Calculations on Y2UPu3N6 (C2/m) with r2SCAN yield a valence-band separation E_v1 − E_v2 within the VBM spin channel of 0.03 eV.

With r2SCAN, we obtain for Li7NpSe6 (R3) a valence-band separation E_v1 − E_v2 within the VBM spin channel of 0.01 eV.

With r²SCAN+rVV10, we obtain for NpIBr6 (C2/m) a valence-band separation E_v1 − E_v2 within the VBM spin channel of 0.00 eV.

With r²SCAN+U, we obtain for K4U3O10 (Cmmm) a valence-band separation E_v1 − E_v2 within the VBM spin channel of 0.00 eV and an absolute energy difference between the majority- and minority-spin VBMs of 0.47 eV.

Calculations on BaRu2O6 (Pbam) with r2SCAN yield a valence-band separation E_v1 − E_v2 within the VBM spin channel of 0.00 eV.

Calculations on NaRuO2F2 (P2_1/c) with r2SCAN yield a valence-band separation E_v1 − E_v2 within the VBM spin channel of 0.21 eV.

With r²SCAN+U, we obtain for Ba4Mn3O10 (Cmce) a valence-band separation E_v1 − E_v2 within the VBM spin channel of 0.00 eV.

With r²SCAN+U, we obtain for Na3ScMo2O6 (C2/m) a valence-band separation E_v1 − E_v2 within the VBM spin channel of 0.08 eV.

Calculations on K3MnO3Se (R3c) with r2SCAN yield a valence-band separation E_v1 − E_v2 within the VBM spin channel of 0.00 eV.

Calculations on marcasite-type NiSe2 (Pnnm) with r2SCAN yield a valence-band separation E_v1 − E_v2 within the VBM spin channel of 0.00 eV.

With r2SCAN, we obtain for RbPdRhF6 (Imma) a valence-band separation E_v1 − E_v2 within the VBM spin channel of 0.04 eV.

Calculations on Fr2Fe3F8 (C2/m) with r²SCAN+U yield a valence-band separation E_v1 − E_v2 within the VBM spin channel of 0.00 eV and an absolute energy difference between the majority- and minority-spin VBMs of 1.53 eV.